First-principles data

At the r2SCAN level, AlFe₄Ge (space group F4̄3m) shows a density of 6.72 g cm⁻³, a formation energy with respect to competing phases of 256 meV atom⁻¹, a cohesive energy Ec of 4.25 eV/atom and a density of states at the Fermi level of 0.57 per eV per atom.
According to rev-vdW-DF2, Ge₂Te₃ (space group P3̄1m) has a density of 5.94 g cm⁻³, a formation energy with respect to competing phases of 52 meV atom⁻¹ and a density of states at the Fermi level of 0.44 per eV per atom.
According to r2SCAN+U, BaCoO₅Y₂ (space group P2₁/c) has a density of 6.06 g cm⁻³ and a formation energy with respect to competing phases of -2 meV atom⁻¹.
At the r2SCAN level, In₂Sc (space group Cmmm) shows a density of 6.73 g cm⁻³, a formation energy with respect to competing phases of -18 meV atom⁻¹, a cohesive energy Ec of 3.41 eV/atom and a density of states at the Fermi level of 0.45 per eV per atom.
Experiment gives As2O6Zn3 (reinerite, Pbam) a density of 4.27 g/cm³ (specific gravity). According to r2SCAN, As₂O₆Zn₃ (space group P2₁/c) has a density of 4.33 g cm⁻³, a formation energy with respect to competing phases of -25 meV atom⁻¹ and a cohesive energy Ec of 3.99 eV/atom.
At the r2SCAN+D4 level, Al₂(C₈H₂₂N₂)(PO₄)₂F₂ (space group P1̄) shows a density of 1.67 g cm⁻³ and a formation energy with respect to competing phases of 68 meV atom⁻¹.
According to r2SCAN, BaCdRh (space group C2/m) has a density of 6.92 g cm⁻³, a formation energy with respect to competing phases of -3 meV atom⁻¹, a cohesive energy Ec of 3.17 eV/atom and a density of states at the Fermi level of 0.41 per eV per atom.
At the r2SCAN level, Cu₂Ni₃Se₈ (space group C2/m) shows a density of 6.44 g cm⁻³, a formation energy with respect to competing phases of 44 meV atom⁻¹, a cohesive energy Ec of 3.47 eV/atom and a density of states at the Fermi level of 0.40 per eV per atom.